Simulation summary

formula, space group, system, theory, remark, electron affinity [eV]
ZnNiY2O6 (11-20) surface, R-3, 5.4 Å slab, HISS, -, 5.38
PtCaH4, -, "(001)-oriented film, thickness ≈ 10 Å, indices referred to the ordered cell, F substituted for the outermost H", PBEsol, -, 3.28
Zn2MgF6 (10-10) surface, P-31m, 8.8 Å slab, PBEsol, -, 3.48
Ba4P2O (110) surface, Cmce, 6.5 Å slab, r2SCAN, -, 1.46
IrPS3Se, C2/m, "freestanding sheet, 1-layer slab", HISS+SOC, -, 3.66
Y2O3, -, "(001)-oriented film, around 13 angstroms thick, outermost yttrium swapped out for scandium", HSE06, -, 1.44
Pb3SeTe2, C2/c, "(010) surface, 13.4 Å film", LDA, -, 4.13
In3Al2PSb4, R3m, "(11-20) surface, 6.6 Å film", r2SCAN, -, 4.54
ZrPtSe4, C2/m, "sheet, 2 layers", r2SCAN+rVV10+SOC, -, 4.75
triclinic WCuO4 (110) surface, P-1, 6.9 Å slab, HSE06, not the ground state, 5.14
Ta2MnF12, P-1, "freestanding sheet, 2 monolayers", r2SCAN+rVV10, -, 4.01
Sb4Se3Te3, Cm, "freestanding sheet, 1-layer slab", rev-vdW-DF2, doubtful, 4.76
Si2CGe (110) surface, Fmm2, 13.0 Å slab, PBEsol, -, 4.56
PdRb2H4 (100) surface, I4/mmm, 12.0 Å slab, r2SCAN+rVV10, -, 1.85
LiCl (100) surface, P42/mnm, 13.1 Å slab, r2SCAN+D4, -, 1.32
AlInS2 (100) surface, C2, 5.0 Å slab, r2SCAN, -, 2.66
Al4GaP4As (010) surface, Cm, 5.8 Å slab, HSE06, -, 4.91
SnHf2SSe5, Cm, "freestanding sheet, 2 monolayers", rVV10, -, 5.88
Mg2AgInS4, Cm, "(010) surface, 4.1 Å film", r2SCAN, -, 3.67
SnAgBaNaSe4 (100) surface, I-4, 3.7 Å slab, r2SCAN+SOC, -, 3.76
Sr2TeBr2, R-3m, "freestanding sheet, 2 monolayers", HSE06+D3, -, 2.68
Ag2Cr2TiSe6, P-31m, "(10-10) surface, 16.3 Å film", HSE06, -, 4.81
Cd5Se3Te2 (100) surface, I-4m2, 8.8 Å slab, HISS, -, 3.87
BaLi2GeO4 (100) surface, I-42m, 5.4 Å slab, r2SCAN+D3(BJ)-ATM, -, 2.27